According to r2SCAN, PrMg5Hg2 (Immm, orthorhombic) has a ħω_p (r²SCAN) of 5.09 eV, a line resistivity at 8 nm linewidth and 300 K (square cross-section, r2SCAN) of 24.1 μΩ·cm, a ρph(77 K) from Ziman's formula with r2SCAN of 3.14 μΩ·cm, a Drude mean free time of electrons at 300 K from the r2SCAN functional of 12.3 fs, a temperature coefficient of the phonon-limited resistivity at 300 K in r2SCAN of 0.348 % per K and a ratio of the largest to the smallest principal resistivity of 1.52.
At the r2SCAN level, Dy6IrSe5 (C2/m, monoclinic) shows a ħω_p (r²SCAN) of 2.13 eV, a line resistivity at 8 nm linewidth and 300 K (square cross-section, r2SCAN) of 134.8 μΩ·cm, an electron-phonon resistivity at 77 K in the Ziman approximation of 26.23 μΩ·cm, a Drude mean free time of electrons at 300 K from the r2SCAN functional of 8.5 fs, a temperature coefficient of the phonon-limited resistivity at 300 K in r2SCAN of 0.345 % per K and a resistivity anisotropy ρ_max/ρ_min (r2SCAN) of 1.82.
At the r2SCAN level, HoTl (Pm-3m, cubic) shows a ħω_p (r²SCAN) of 4.60 eV, a line resistivity at 8 nm linewidth and 300 K (square cross-section, r2SCAN) of 50.7 μΩ·cm, an electron-phonon resistivity at 77 K in the Ziman approximation of 7.64 μΩ·cm, a Drude mean free time of electrons at 300 K from the r2SCAN functional of 6.9 fs, a temperature coefficient of the phonon-limited resistivity at 300 K in r2SCAN of 0.339 % per K and a resistivity anisotropy ρ_max/ρ_min (r2SCAN) of 1.00.
According to r2SCAN, Th6NiC4 (Cmcm, orthorhombic) has a ħω_p (r²SCAN) of 2.77 eV, a line resistivity at 8 nm linewidth and 300 K (square cross-section, r2SCAN) of 89.0 μΩ·cm, a ρph(77 K) from Ziman's formula with r2SCAN of 17.40 μΩ·cm, a Drude mean free time of electrons at 300 K from the r2SCAN functional of 5.6 fs, a temperature coefficient of resistivity (TCR) due to electron-phonon scattering at 300 K of 0.379 % per K and a resistivity anisotropy ρ_max/ρ_min (r2SCAN) of 3.20.
At the r2SCAN level, Sc2MgO (R-3m) shows a ħω_p (r²SCAN) of 3.09 eV, a line resistivity at 8 nm linewidth and 300 K (square cross-section, r2SCAN) of 66.3 μΩ·cm, a ρph(77 K) from Ziman's formula with r2SCAN of 4.56 μΩ·cm, a Drude mean free time of electrons at 300 K from the r2SCAN functional of 10.3 fs, a temperature coefficient of the phonon-limited resistivity at 300 K in r2SCAN of 0.406 % per K and a resistivity anisotropy ρ_max/ρ_min (r2SCAN) of 1.29.
According to the bands' velocities (r2SCAN, with PBEsol's spin-orbit correction), Sc3MgAu4 (R-3m, rhombohedral) has a ħω_p (r²SCAN) of 4.23 eV.
According to r2SCAN, Hf5B6 (Cmmm, orthorhombic) has a ħω_p (r²SCAN) of 4.29 eV, a line resistivity at 8 nm linewidth and 300 K (square cross-section, r2SCAN) of 16.2 μΩ·cm, a ρph(77 K) from Ziman's formula with r2SCAN of 2.29 μΩ·cm, a Drude mean free time of electrons at 300 K from the r2SCAN functional of 13.4 fs, a temperature coefficient of the phonon-limited resistivity at 300 K in r2SCAN of 0.426 % per K and a resistivity anisotropy ρ_max/ρ_min (r2SCAN) of 3.63.
According to the bands' velocities (r2SCAN, with PBEsol's spin-orbit correction), HfTa3C4 (R-3m, rhombohedral) (spin-orbit: if heavy) has a ħω_p (r²SCAN) of 6.12 eV.
According to r2SCAN, ScIn2 (Cmmm, orthorhombic) has a ħω_p (r²SCAN) of 4.28 eV, a line resistivity at 8 nm linewidth and 300 K (square cross-section, r2SCAN) of 29.9 μΩ·cm, an electron-phonon resistivity at 77 K in the Ziman approximation of 3.20 μΩ·cm, a Drude mean free time of electrons at 300 K from the r2SCAN functional of 14.1 fs, a temperature coefficient of the phonon-limited resistivity at 300 K in r2SCAN of 0.357 % per K and a resistivity anisotropy ρ_max/ρ_min (r2SCAN) of 1.81.
According to r2SCAN, ThRe2Si2 (Imma, orthorhombic) has a ħω_p (r²SCAN) of 2.55 eV, a line resistivity at 8 nm linewidth and 300 K (square cross-section, r2SCAN) of 40.5 μΩ·cm, a ρph(77 K) from Ziman's formula with r2SCAN of 8.40 μΩ·cm, a Drude mean free time of electrons at 300 K from the r2SCAN functional of 13.1 fs, a temperature coefficient of resistivity (TCR) due to electron-phonon scattering at 300 K of 0.377 % per K and a resistivity anisotropy ρ_max/ρ_min (r2SCAN) of 3.73.
According to the bands' velocities (r2SCAN, with PBEsol's spin-orbit correction), Y3ThN4 (Cmmm, orthorhombic) has a ħω_p (r²SCAN) of 4.45 eV.
According to r2SCAN, Y2Rh3Sn5 (Cmc21, orthorhombic) has a ħω_p (r²SCAN) of 3.21 eV, a line resistivity at 8 nm linewidth and 300 K (square cross-section, r2SCAN) of 24.1 μΩ·cm, a ρph(77 K) from Ziman's formula with r2SCAN of 7.88 μΩ·cm, a Drude mean free time of electrons at 300 K from the r2SCAN functional of 11.4 fs, a temperature coefficient of the phonon-limited resistivity at 300 K in r2SCAN of 0.350 % per K and a ratio of the largest to the smallest principal resistivity of 9.91.
At the r2SCAN level, Y3Cu4Si4 (Immm, orthorhombic) shows a ħω_p (r²SCAN) of 3.15 eV, a line resistivity at 8 nm linewidth and 300 K (square cross-section, r2SCAN) of 31.5 μΩ·cm, a ρph(77 K) from Ziman's formula with r2SCAN of 2.69 μΩ·cm, a Drude mean free time of electrons at 300 K from the r2SCAN functional of 24.8 fs, a temperature coefficient of the phonon-limited resistivity at 300 K in r2SCAN of 0.379 % per K and a ratio of the largest to the smallest principal resistivity of 2.55.
At the r2SCAN level, Nd2MgSb4 (P-4m2, tetragonal) shows a ħω_p (r²SCAN) of 3.44 eV, a line resistivity at 8 nm linewidth and 300 K (square cross-section, r2SCAN) of 59.3 μΩ·cm, a ρph(77 K) from Ziman's formula with r2SCAN of 7.92 μΩ·cm, a Drude mean free time of electrons at 300 K from the r2SCAN functional of 10.3 fs, a temperature coefficient of the phonon-limited resistivity at 300 K in r2SCAN of 0.347 % per K and a resistivity anisotropy ρ_max/ρ_min (r2SCAN) of 26.69.
At the r2SCAN level, CaLaNi (Cmcm, orthorhombic) shows a ħω_p (r²SCAN) of 3.35 eV, a line resistivity at 8 nm linewidth and 300 K (square cross-section, r2SCAN) of 55.1 μΩ·cm, a ρph(77 K) from Ziman's formula with r2SCAN of 14.08 μΩ·cm, a Drude mean free time of electrons at 300 K from the r2SCAN functional of 6.9 fs, a temperature coefficient of the phonon-limited resistivity at 300 K in r2SCAN of 0.340 % per K and a ratio of the largest to the smallest principal resistivity of 1.95.
According to the bands' velocities (r2SCAN, with PBEsol's spin-orbit correction), CaPtCd (Pnma) has a ħω_p (r²SCAN) of 4.14 eV.
According to the bands' velocities (r2SCAN, with PBEsol's spin-orbit correction), ZrCuSn2 (P4/nmm, tetragonal) has a ħω_p (r²SCAN) of 4.31 eV.
At the r2SCAN level, ThCu2In (Fm-3m, cubic) shows a ħω_p (r²SCAN) of 5.45 eV, a line resistivity at 8 nm linewidth and 300 K (square cross-section, r2SCAN) of 35.8 μΩ·cm, a ρph(77 K) from Ziman's formula with r2SCAN of 5.29 μΩ·cm, a Drude mean free time of electrons at 300 K from the r2SCAN functional of 6.9 fs, a temperature coefficient of the phonon-limited resistivity at 300 K in r2SCAN of 0.341 % per K and a resistivity anisotropy ρ_max/ρ_min (r2SCAN) of 1.00.
According to r2SCAN, Ti6SiN4 (Cmcm, orthorhombic) has a ħω_p (r²SCAN) of 3.15 eV, a line resistivity at 8 nm linewidth and 300 K (square cross-section, r2SCAN) of 56.8 μΩ·cm, a ρph(77 K) from Ziman's formula with r2SCAN of 4.83 μΩ·cm, a Drude mean free time of electrons at 300 K from the r2SCAN functional of 8.0 fs, a temperature coefficient of the phonon-limited resistivity at 300 K in r2SCAN of 0.436 % per K and a resistivity anisotropy ρ_max/ρ_min (r2SCAN) of 1.79.
According to r2SCAN, K2AgAu (Cmcm) has a ħω_p (r²SCAN) of 2.75 eV, a line resistivity at 8 nm linewidth and 300 K (square cross-section, r2SCAN) of 31.3 μΩ·cm, a ρph(77 K) from Ziman's formula with r2SCAN of 6.49 μΩ·cm, a Drude mean free time of electrons at 300 K from the r2SCAN functional of 23.2 fs, a temperature coefficient of resistivity (TCR) due to electron-phonon scattering at 300 K of 0.338 % per K and a resistivity anisotropy ρ_max/ρ_min (r2SCAN) of 2.83.
According to r2SCAN, ScPtSi (Pnma, orthorhombic) has a ħω_p (r²SCAN) of 3.85 eV, a line resistivity at 8 nm linewidth and 300 K (square cross-section, r2SCAN) of 27.9 μΩ·cm, a ρph(77 K) from Ziman's formula with r2SCAN of 4.65 μΩ·cm, a Drude mean free time of electrons at 300 K from the r2SCAN functional of 10.8 fs, a temperature coefficient of resistivity (TCR) due to electron-phonon scattering at 300 K of 0.370 % per K and a resistivity anisotropy ρ_max/ρ_min (r2SCAN) of 2.67.
At the r2SCAN level, Nb2O3 (C2/c) shows a ħω_p (r²SCAN) of 1.95 eV, a line resistivity at 8 nm linewidth and 300 K (square cross-section, r2SCAN) of 82.3 μΩ·cm, a ρph(77 K) from Ziman's formula with r2SCAN of 4.99 μΩ·cm, a Drude mean free time of electrons at 300 K from the r2SCAN functional of 19.0 fs, a temperature coefficient of the phonon-limited resistivity at 300 K in r2SCAN of 0.455 % per K and a ratio of the largest to the smallest principal resistivity of 4.48.
According to r2SCAN, Sc2IrIn (P4/mmm) has a ħω_p (r²SCAN) of 4.15 eV, a line resistivity at 8 nm linewidth and 300 K (square cross-section, r2SCAN) of 33.5 μΩ·cm, a ρph(77 K) from Ziman's formula with r2SCAN of 5.03 μΩ·cm, a Drude mean free time of electrons at 300 K from the r2SCAN functional of 10.2 fs, a temperature coefficient of resistivity (TCR) due to electron-phonon scattering at 300 K of 0.356 % per K and a resistivity anisotropy ρ_max/ρ_min (r2SCAN) of 1.09.
At the r2SCAN level, Li4CaGa (Imma, orthorhombic) (remark: relaxed again into space group Imma) shows a ħω_p (r²SCAN) of 3.79 eV, a line resistivity at 8 nm linewidth and 300 K (square cross-section, r2SCAN) of 48.9 μΩ·cm, a ρph(77 K) from Ziman's formula with r2SCAN of 5.54 μΩ·cm, a Drude mean free time of electrons at 300 K from the r2SCAN functional of 10.1 fs, a temperature coefficient of the phonon-limited resistivity at 300 K in r2SCAN of 0.367 % per K and a resistivity anisotropy ρ_max/ρ_min (r2SCAN) of 1.91.